First-principles data

We ran r²SCAN+rVV10 on the (0001) facet of F13 In1 Zr3 (space group P-3m1, trigonal) and found that its ionization potential is 6.32 eV.